Calculated properties

An O atom (bonded to 3 In and 1 Zn; 2.69 Å from the defect) at interstitial H (charge +1; as a hydroxyl; nearest metals Zn at 2.4 Å, In at 2.5 Å, In at 2.8 Å, In at 3.0 Å and In at 3.1 Å) in a-In–Ga–Zn–O with cation ratio In:Ga:Zn = 5:1:3 was studied in HSE06 on r2SCAN geometries (remark: such values missed their lab check; a learned potential made the glass), where its quadrupole coupling C_Q of ¹⁷O equals 2.11 MHz.
pseudomorphic Mo on Rh(111) was studied in r2SCAN+rVV10 (remark: this method missed its lab check on wetting; the slab's magnetism may be an artefact), where its energy per atom to add monolayer 1 from the unstrained bulk metal (negative if it wets) equals 0.21 eV, its energy per atom to add monolayer 2 from the unstrained bulk metal equals 0.38 eV, its energy per atom to add monolayer 3 from the unstrained bulk metal equals 0.44 eV, its change in surface energy from the first monolayer, against the bulk metal equals 0.53 J/m², its binding energy per atom of the first monolayer against free atoms (positive if bound) equals 5.78 eV and its energy per atom to bury the first monolayer under the substrate's top layer equals -0.83 eV.
decomposition of adsorbed CH₃CH(C)NC(CH₃)NCH(CH)CH₃ to adsorbed CH₃CH(CH)NC(CH₃)N and adsorbed CH₃CHC on the Co(0001) surface was studied in r2SCAN+rVV10//rev-vdW-DF2 (remark: the same calculation in rev-vdW-DF2 missed its lab check; its magnetic state may differ from rev-vdW-DF2's), where its activation barrier from the adsorbed reactant equals 0.26 eV.
A substitutional Sn impurity at the Si site in C54-TiSi₂ was studied in GGA-PBEsol (remark: not checked against measurements), where its change in formation energy at a hydrostatic volume change of -1.5% equals 144 meV, its change in formation energy at a hydrostatic volume change of +1.5% equals -140 meV, its change in formation energy at -2% biaxial strain in the (001) plane equals 331 meV, its change in formation energy at +2% biaxial strain in the (001) plane equals -300 meV, its change in formation energy at -1% strain under uniaxial stress along [100] equals 74 meV and its change in formation energy at +1% strain under uniaxial stress along [100] equals -73 meV.
The vacancy–In complex (V(Si)–In(Si)) in diamond cubic Si (in its lowest form at each charge) was studied in HSE, where its change in formation energy at a hydrostatic volume change of -1.5% (charge +1, Fermi level at the valence band top) equals -114 meV, its change in formation energy at a hydrostatic volume change of +1.5% (charge +1, Fermi level at the valence band top) equals 98 meV, its change in formation energy at -2% biaxial strain in the (001) plane in the most favourable orientation (charge +1, Fermi level at the valence band top) equals -150 meV, its change in formation energy at +2% biaxial strain in the (001) plane in the most favourable orientation (charge +1, Fermi level at the valence band top) equals 281 meV, its change in formation energy at -1% strain under uniaxial stress along [110] in the most favourable orientation (charge +1, Fermi level at the valence band top) equals -15 meV and its change in formation energy at +1% strain under uniaxial stress along [110] in the most favourable orientation (charge +1, Fermi level at the valence band top) equals 30 meV.
Within HSE06 (partly with r2SCAN force constants) + T-matrix and Boltzmann transport, interstitial Si in zinc-blende BP in F-43m (charge +2, no free-carrier scattering) (remark: the same calculation in r2SCAN missed its lab check on dopants that give free carriers; from a small supercell, whose images affect the defect strongly; the force constants are rough) is found to have a lattice thermal conductivity at 300 K (1e17 defects/cm³) of 533 W/(m K), a lattice thermal conductivity at 300 K (1e18 defects/cm³) of 511 W/(m K), a lattice thermal conductivity at 300 K (1e19 defects/cm³) of 402 W/(m K), a lattice thermal conductivity at 300 K (1e20 defects/cm³) of 208 W/(m K) and a lattice thermal conductivity at 300 K (1e21 defects/cm³) of 83.4 W/(m K).
SbCl₃(OH)₂²⁻ (aq) (distorted square pyramidal, singlet) was studied in ωB97M-V/SMD//B3LYP-D4 with no outer waters, where its lowest Wiberg bond order from Sb to Cl equals 0.17, its highest Wiberg bond order from Sb to Cl equals 0.47, its lowest Wiberg bond order from Sb to hydroxide equals 0.64 and its highest Wiberg bond order from Sb to hydroxide equals 0.68.
Within r2SCAN-D4//ωB97X-D3(BJ), the gas-phase ion-pair formation e⁻ + SiCl2I → SiClI⁺ + Cl⁻ + e⁻ (remark: not checked against measurements) is found to have a thermochemical threshold energy at 0 K of 8.45 eV.
Within HSE06 (relaxed in HSE06), nitrogen substituting for oxygen in amorphous indium gallium zinc oxide (In:Ga:Zn = 10:1:1) (at an O site originally bonded to Ga at 1.84 Å, In at 2.04 Å, In at 2.14 Å) (remark: a learned potential made the glass; not checked against measurements, and a related check on crystals missed; one site in one model) is found to have a reaction energy of filling the O vacancy (negative if favourable) (from ½N2, charge 0 when empty and -1 when filled, Fermi level at the conduction band minimum) of 0.94 eV and a reaction energy of filling the O vacancy (negative if favourable) (from ½N2, charge +2 when empty and -1 when filled, Fermi level at the conduction band minimum) of 1.00 eV.
Within RPA+rSE@PBEsol//r2SCAN+rVV10, SiH₄ on Si-H-terminated α-cristobalite SiO₂(101) (4.9 Si-H per nm²) (coverage 0.61 per nm², intact) (remark: not checked against measurements) is found to have an adsorption energy (negative if bound) of -0.17 eV.
Within HSE06-D3(BJ)//r2SCAN+rVV10, the reaction Zn* + 2 F* + Hhfac(g) → Zn vacancy + ZnF(hfac)(g) + HF(g) at a top Zn atom (originally bonded to 5 F) on ZnF2(110) (1.65 nm² cell) (remark: r2SCAN+rVV10 missed its lab check on which materials etch) is found to have an overall reaction energy per atom removed of 3.06 eV.
A substitutional K impurity at the Mg site in Mg1 O1 in Fm3̄m (charge -1, no free-carrier scattering, 1e20 defects/cm³) was studied in PBEsol (partly with r2SCAN force constants) + T-matrix and Boltzmann transport (remark: the same calculation in r2SCAN missed its lab check on dopants that give free carriers), where its mean phonon-defect scattering rate from the mass change alone (2 THz) equals 0.040 ns⁻¹, its mean phonon-defect scattering rate from the mass change alone (3 THz) equals 0.24 ns⁻¹, its mean phonon-defect scattering rate from the mass change alone (4 THz) equals 1.0 ns⁻¹, its mean phonon-defect scattering rate from the mass change alone (6 THz) equals 14 ns⁻¹, its mean phonon-defect scattering rate from the mass change alone (8 THz) equals 41 ns⁻¹ and its mean phonon-defect scattering rate from the mass change alone (12 THz) equals 12 ns⁻¹.
Within r²SCAN, the C–B complex (Cᵢ–B(Si)) in 4H-SiC in P6₃mc (4H polytype, charge +1, Cs symmetry, atom: the defect's B, with 3 C as neighbours) is found to have an on-site force constant (stiffest axis, with all other atoms held) of 46.2 eV/Å², an on-site force constant (middle axis, with all other atoms held) of 27.4 eV/Å² and an on-site force constant (softest axis, with all other atoms held) of 12.9 eV/Å².
Within r²SCAN, an O atom (bonded to 3 In and 1 Zn; 3.88 Å from the defect) at interstitial H (charge -1; as H on metal; nearest metals Ga at 1.6 Å, Ga at 2.1 Å, Ga at 3.1 Å, In at 3.2 Å and In at 3.2 Å) in a-In–Ga–Zn–O with cation ratio In:Ga:Zn = 3:1:1 (remark: such values missed their lab check; a learned potential made the glass; usually not the lowest form at this charge) is found to have a quadrupole coupling C_Q of ¹⁷O of 3.98 MHz and a field-gradient asymmetry η of 0.23.
CH₃CCHC(CH₃)O* on Al/Sc-terminated Al₃Sc(111) was studied in r2SCAN+rVV10//rev-vdW-DF2 (remark: the same calculation in rev-vdW-DF2 missed its lab check), where its formation energy (against CH4(g), H2O(g) and H2(g)) equals 3.96 eV.
an unsupported 2-cation-layer (100) slab cleaved from ferroelectric o-Hf₀.₅Zr₀.₅O₂ (Pca21) (polar axis c, Hf and Zr in alternate planes, with 2 H2O taken up on each face per 26 Å² cell) was studied in PBEsol on r2SCAN+rVV10 geometries (remark: the same calculation in r2SCAN+rVV10 missed its lab check; rough, as the bare film leaves this phase), where its energy change from the bare film (per H2O taken up, negative if favorable) equals -1.218 eV.
the gas-phase dissociative ionization e⁻ + MoCl5(NCO) → MoCl5 + NCO⁺ + 2 e⁻ was studied in B2GP-PLYP-D3(BJ)//ωB97X-D3(BJ) (remark: not checked against measurements), where its thermochemical threshold energy at 0 K equals 13.83 eV.
one adsorbed Ag atom at a close-packed step edge of Ag(100) was studied in transition-state theory on PBEsol with r2SCAN+rVV10's prefactor (remark: the same calculation in r2SCAN+rVV10 missed its lab check on barriers), where its rate per path of hopping along the step's foot (25 °C) equals 6.3e+06 s⁻¹, its rate per path of hopping along the step's foot (100 °C) equals 8.4e+07 s⁻¹, its rate per path of hopping along the step's foot (250 °C) equals 1.6e+09 s⁻¹ and its rate per path of hopping along the step's foot (400 °C) equals 8.4e+09 s⁻¹.
Within B2GP-PLYP-D3(BJ)//ωB97X-D3(BJ), the gas-phase dissociative ionization e⁻ + SiMe(NCO) → Si(NCO)⁺ + CH3 + 2 e⁻ (remark: not checked against measurements) is found to have a thermochemical threshold energy at 0 K of 9.91 eV.
Within DFT-LDA, rutile-type TiO₂ with 1 substitutional Al on the Ti sublattice and 1 interstitial H per 8-formula-unit cell (lowest arrangement found, (101) film clamped to the lattice of SnO2, space group P1, the ideal rutile cell's axes, single domain at 0 K and fixed strain) (remark: the same calculation in r2SCAN+rVV10 missed its lab check; for one orientation of the dopants; the cell is polar, so this may be a frozen ferroelectric's response; undoped rutile TiO2 comes out much too soft) is found to have a permittivity between fields of ±1 MV/cm (normal to the film) of 71.8, a polarization induced by 1 MV/cm (normal to the film, in the stiffer sense) of 6.13 μC/cm² and an energy density stored at 1 MV/cm (normal to the film, in the stiffer sense) of 3.03 J/cm³.
Within r2SCAN+rVV10, a rearranged form of bare β-Si3N4(0001), after replacing 1.3 N per nm² by 3 F each (1.50 nm² cell) (remark: a rebuilt layer, which a real surface needn't reach) is found to have a shift of the vacuum level from the unmodified surface (against the potential deep in the slab) of 0.52 eV.
An O atom (bonded to 2 Ga and 2 Zn at 1.84 to 2.44 Å) in a-In–Ga–Zn–O with cation ratio In:Ga:Zn = 1:1:2 (defect-free, quenched sample 5) was studied in HSE06 on r2SCAN geometries (remark: such values missed their lab check; a learned potential made the glass), where its quadrupole coupling C_Q of ¹⁷O equals 3.14 MHz.
The reaction N-H* + MoO2Cl2 → N-MoO2Cl* + HCl on (3 NH₂ + 1 NH₃) per 4 top Al atoms on AlN(0001) (1.00 nm² cell) was studied in ωB97M-V//r2SCAN+rVV10 (remark: not checked against measurements; other bonds change too; the polar slab has an unscreened field), where its reaction energy (from the separated reactants to the separated products) equals -0.23 eV.
Within LAK on r2SCAN geometries, an O atom (bonded to 1 In, 1 Ga and 1 Zn at 1.81 to 2.10 Å) in low-density a-InGaZnO₄ model with ρ = 4.75 g·cm⁻³ (defect-free, quenched sample 3) (remark: such values missed their lab check; a learned potential made the glass) is found to have a quadrupole coupling C_Q of ¹⁷O of 4.05 MHz.
Within r2SCAN-D4//ωB97X-D3(BJ) (ωB97X-V for some structures), the gas-phase reaction MoOCl4 + Si(NH2)(OSiH3)3 → Mo(NHSi(OSiH3)3)(OH)Cl4 (second reactant: a molecular model of an amino group on oxide; surface modeled: silicon oxynitride) (remark: not checked against measurements) is found to have an activation enthalpy at 298 K (from separated reactants, singlet path) of 112.6 kJ/mol.
Within DFT-LDA, RP Ba₃Zr₂O₇ ((001) film at 0% biaxial strain, space group Cmcm, the ideal Ruddlesden-Popper cell's axes a ≤ b, single domain at 0 K and fixed strain) (remark: not checked against measurements; functionals give different space groups) is found to have a mean static permittivity of 39.8, a static permittivity normal to the film of 24.2, a static permittivity along a of 47.6, a static permittivity along b of 47.6 and a static permittivity along c of 24.2.
Within LAK, Be17 Ti2 in R3̄m (r2SCAN structure) is found to have a mean Fermi velocity of 5.63 ×10⁵ m/s.
Within HSE06 on r2SCAN geometries, a Zn atom (neighbours O at 1.93, 1.94, 1.95 and 2.05 Å; nearest metal Zn at 2.86 Å; 5.04 Å from the defect) at an O vacancy (charge +1; the missing O was bonded to 2 Ga and 1 Zn; nearest metals Ga at 1.8 Å, Zn at 2.1 Å, Ga at 2.6 Å, Zn at 3.2 Å and Ga at 3.5 Å) in amorphous Ga-Zn-O with Ga:Zn = 1:1 (remark: not checked against measurements; a learned potential made the glass; the isotropic part lacks core polarization; this form is never the stable one in HSE06) is found to have an isotropic ⁶⁷Zn hyperfine coupling of 12.8 MHz, a principal ⁶⁷Zn hyperfine value (smallest in size) of 11.6 MHz, a principal ⁶⁷Zn hyperfine value (middle in size) of 12.2 MHz and a principal ⁶⁷Zn hyperfine value (largest in size) of 14.7 MHz.
Within r2SCAN+rVV10, polar orthorhombic (Pca21) Hf0.5Zr0.5O2 with La on 3.12% of the cation sites, Sc on 3.12% of the cation sites and compensating vacancies on 1.56% of the O sites (stress-free, one quasi-random Hf15Zr15LaScO63 cell) (remark: not checked against measurements) is found to have a theoretical band gap (counting any defect levels) of 3.87 eV.
Within a collision-limit estimate on ωB97M(2)//PBE0-D3(BJ), the gas-phase reaction SnCl3(NSi2H6) → SnCl3 + NSi2H6 (NSi2H6: disilylamido) (remark: not checked against measurements) is found to have a log10 of an upper bound on the high-pressure rate constant in s⁻¹ (200 °C) of -17.6, a log10 of an upper bound on the high-pressure rate constant in s⁻¹ (300 °C) of -11.1 and a log10 of an upper bound on the high-pressure rate constant in s⁻¹ (400 °C) of -6.5.
Within ωB97M(2)//PBE0-D3(BJ), the gas-phase reaction AlCl2(OEt) → AlCl2(OH) + C2H4 (remark: not checked against measurements) is found to have an activation enthalpy at 298 K (one step) of 259.5 kJ/mol.
the surface reaction C₂H₅* → CH₃CH* + H* on the Si-terminated IrSi(011) surface (axes b < a < c) was studied in harmonic transition-state theory on RPBE//rev-vdW-DF2, where its log10 of the forward rate constant in s⁻¹ (200 °C) equals 0.6, its log10 of the forward rate constant in s⁻¹ (300 °C) equals 2.6, its log10 of the forward rate constant in s⁻¹ (400 °C) equals 4.1 and its log10 of the backward rate constant in s⁻¹ (300 °C, per site at unit coverages) equals 9.0.